First-principles data

* Cu(111)/Si-terminated 3C-SiC(111) coincidence interface containing C, one solute atom per 0.72 nm², matched at 13:9 surface cells, rotated by 13.9°, SiC strained by -1.4% and -1.4%: r2SCAN meta-GGA (remark: not checked against measurements; an idealized interface, with no sites tried inside the SiC; the conductor would break within itself first) ΔE_FS of an interstitial solute, bulk Cu site to Cu fracture surface (negative if bound) -0.30 eV